First-principles data

At the LDA level, NbAs [Fm-3m] shows a density of states within about 0.2 eV of the Fermi level of 0.927 states/eV per atom.